Computed values

Task: estimate the DD-RSH-CAM result for the point defect N_i in rhombohedral BaO3Ti.
Answer: minimum N–O interatomic distance in charge state +5 1.22 Å, minimum N–O interatomic distance in charge state +3 1.23 Å, minimum N–O interatomic distance in charge state +2 1.33 Å, minimum N–O interatomic distance in charge state +1 1.21 Å, minimum N–O interatomic distance in charge state 0 1.29 Å and minimum N–O interatomic distance in charge state -1 1.38 Å